DFT results

Q: What does MACE-MPA-0 (machine-learned potential) give for orthorhombic TiHfO<sub>2</sub>S<sub>2</sub> (Cmmm)?
A: The ΔE<sub>f</sub> is -2.18 eV/atom.

Q: What does vdW-DF-C09 give for MnSbS3 (R-3) (remark: doubtful: it includes the strain energy of another functional's geometry)?
A: The ΔE<sub>f</sub> is -0.53 eV/atom.

Q: What does DFT (LDA) give for triclinic CuH<sub>4</sub>NiO<sub>4</sub> (P-1) (remark: doubtful: it includes the strain energy of another functional's geometry)?
A: The ΔE<sub>f</sub> is -0.98 eV/atom.

Task: estimate the DFT-r2SCAN result for tetragonal BST50 (P4/mmm).
Answer: ΔE<sub>f</sub> -3.47 eV/atom

Q: What does PET-MAD-S 1.6 (machine-learned potential) give for tetragonal Al<sub>8</sub>Cu<sub>4</sub>Sc (I4/mmm)?
A: The ΔE<sub>f</sub> is -0.30 eV/atom.

Task: estimate the SevenNet-0 (machine-learned potential) result for rhombohedral AlIn<sub>2</sub>ScO<sub>6</sub> (R3).
Answer: ΔE<sub>f</sub> -2.40 eV/atom

Task: estimate the DFT-r2SCAN result for RbLiTa2O6 (R32).
Answer: ΔE<sub>f</sub> -2.79 eV/atom

Task: estimate the DFT-PBEsol result for TiBi2AlO6 (R3).
Answer: ΔE<sub>f</sub> -2.15 eV/atom

Q: What does DFT-PBE give for In3GaS4 (I-42m)?
A: The ΔE<sub>f</sub> is -0.53 eV/atom.

Task: estimate the DFT-r2SCAN result for rhombohedral Sn<sub>3</sub>NbS<sub>8</sub> (R-3m).
Answer: ΔE<sub>f</sub> -0.62 eV/atom

Task: estimate the DFT-PBEsol result for monoclinic Nb<sub>3</sub>TaAs<sub>2</sub>P<sub>2</sub> (Cm).
Answer: ΔE<sub>f</sub> -0.90 eV/atom

Task: estimate the optB86b-vdW result for orthorhombic ZrCa<sub>2</sub>GeO<sub>6</sub> (Amm2) (remark: doubtful: it includes the strain energy of another functional's geometry).
Answer: ΔE<sub>f</sub> -2.90 eV/atom